Calculated properties

At the r²SCAN level, an O atom (bonded to 1 In, 1 Ga and 1 Zn at 1.82 to 2.07 Å) in amorphous InGaZnO4 of low density (5.24 g/cm³) (defect-free, quenched sample 4) (remark: such values missed their lab check; a learned potential made the glass) shows a quadrupole coupling C_Q of ¹⁷O of 5.49 MHz and a field-gradient asymmetry η of 0.35.